## UCuSb2(100) slab (P4/nmm, No. 129), 8.6 Å thick
GGA-PBEsol results
mean nearest-neighbor separation: 2.797 angstrom
slab thickness between the outermost nuclei: 6.721 angstrom
minimum nearest-neighbour distance: 2.548 angstrom